DFT results

vdW-DF run on Ru₂Co₂NiSi₁₀, film, in (110) orientation,, about 9 Å thick (on the ordered crystal's own axes), with V for the outermost Co finished: work function = 3.93 eV
HSE06 run on CoPd, film, in (101̄0) orientation,, about 9 Å thick ({211} on the underlying cubic axes) finished: work function = 4.56 eV
HSE06 run on cubic RuRhZnSn(110) surface [F4̄3m], 6.5 Å film finished: work function = 4.59 eV
SG4 run on tetragonal Zr₄CoPd(101) surface [P4/mcc], 4.1 Å film finished: work function = 3.46 eV
HSE06 run on tetragonal TiRh₅Ga₄(110) surface [P4/mmm], 4.2 Å film finished: work function = 4.52 eV
PBEsol run on TiCoAl [Cmcm], (001) surface, 6.0 Å film finished: work function = 4.22 eV
r2SCAN run on tetragonal SrCa₂Au₃(101) surface [P4/mmm], 6.9 Å film finished: work function = 3.09 eV
PBEsol run on TaS₂ (tantalum disulfide), As on the S site in a sheet, 7.14% As (remark: doubtful: the cells may differ in a second way, such as a distortion that only some of them made, so their differences needn't come from the stated change) finished: work function = 5.86 eV
HSE06 run on orthorhombic HfCoSi(001) surface [Pnma], 7.0 Å film finished: work function = 3.77 eV
HISS run on WMn2Si [Fm-3m], (110) surface, 8.1 Å film (remark: doubtful) finished: work function = 4.76 eV
PBEsol run on orthorhombic LaZn₂GaGe(010) surface [Imm2], 6.4 Å film finished: work function = 4.05 eV
PBEsol run on hexagonal CaVB₄(112̄0) surface [P6/mmm], 6.1 Å film finished: work function = 3.64 eV
PBEsol run on trigonal Mg₂Ag₃In(112̄0) surface [P3̄m1], 7.0 Å film finished: work function = 4.22 eV
vdW-DF run on Zr5In3, (110) film, about 8 Å thick ({101} on the underlying tetragonal axes) finished: work function = 3.76 eV
PBEsol run on tetragonal MgSc₅Pt₄(110) surface [P4/mmm], 9.4 Å film finished: work function = 3.70 eV
TASK run on monoclinic Cu₂In₂Sb(100) surface [C2/m], 12.9 Å film finished: work function = 3.99 eV
r2SCAN run on Fe₇Ni₃, film, in (100) orientation,, about 13 Å thick ({110} on the underlying cubic axes), with Mn for the outermost Fe finished: work function = 4.01 eV
r2SCAN run on tetragonal LaAu₂ZnGa(100) surface [I4̄m2], 6.5 Å film finished: work function = 3.88 eV
HSE06 run on HfPd₃, film, in (0001) orientation,, about 12 Å thick, with Pt for the outermost Pd (remark: doubtful) finished: work function = 5.22 eV
HSE06 run on NiAu2 [I4/mmm], (110) surface, 8.0 Å film finished: work function = 5.10 eV
r2SCAN+D3(BJ)-ATM+SOC run on tetragonal HfZrAg(100) surface [I4mm], 6.4 Å film finished: work function = 3.44 eV
PBEsol run on monoclinic Y₅ScN₆(010) surface [C2/m], 5.1 Å film (remark: doubtful) finished: work function = 2.76 eV
WC run on tetragonal La₂ScAg(110) surface [P4mm], 10.0 Å film finished: work function = 2.25 eV
PBEsol run on tetragonal RuAl₂(001) surface [I4/mmm], 8.4 Å film finished: work function = 3.06 eV